{"compound": "Cr2Ta2C3", "space_group": "C2/m", "method": "DFT-PBEsol", "E_f [eV/atom]": -0.48}
{"compound": "TiNb2Si6", "space_group": "C222", "method": "r²SCAN+SOC", "E_f [eV/atom]": -0.54}
{"compound": "SrRu2O6", "space_group": "P-31m", "method": "DFT-PBEsol", "E_f [eV/atom]": -1.52}
{"compound": "SrNi4O8", "space_group": "R-3m", "method": "rMS-RPBEl", "remark": "doubtful: it includes the strain energy of another functional's geometry", "E_f [eV/atom]": -1.08}
{"compound": "Zr3Ir", "space_group": "Pm-3n", "method": "DFT-PBEsol", "E_f [eV/atom]": -0.46}
{"compound": "NaAg2PS4", "space_group": "I-42m", "method": "DFT (r2SCAN)", "E_f [eV/atom]": -0.54}
{"compound": "WPt2Ni", "space_group": "I4/mmm", "method": "hybrid DFT (HSE06)", "remark": "doubtful: it includes the strain energy of another functional's geometry", "E_f [eV/atom]": -0.26}
{"compound": "NiNb2S4TeSe", "space_group": "P-1", "method": "DFT (LDA)", "remark": "doubtful: it includes the strain energy of another functional's geometry", "E_f [eV/atom]": -0.82}
{"compound": "perovskite strontium tin oxide", "space_group": "Pnma", "method": "r²SCAN+D3(BJ)", "remark": "doubtful: it includes the strain energy of another functional's geometry", "E_f [eV/atom]": -2.55}
{"compound": "Fe3Co2Ni5", "space_group": "P3m1", "method": "DFT-PBEsol", "E_f [eV/atom]": 0.02}
{"compound": "perovskite CaNbO3", "method": "OFR2", "remark": "doubtful: it includes the strain energy of another functional's geometry", "E_f [eV/atom]": -2.93}
{"compound": "HfTi2Te3", "space_group": "P-62c", "method": "DFT-PBEsol", "E_f [eV/atom]": -0.71}